crystal & symmetry & system & method & ⁶⁹Ga quadrupolar coupling constant C_Q [MHz] & atomic spin population (Voronoi partitioning) [electrons] \\
\hline
wurtzite GaN & P63mc & Cd on Ga's site next to interstitial F, charge -1, spin 1/2, about C1 symmetry, nucleus: Ga with 4 N at 1.88 to 1.95 Å, 1.88 Å from the atom with the most spin & r²SCAN on HSE06 geometries & 16.6 & -0.001 \\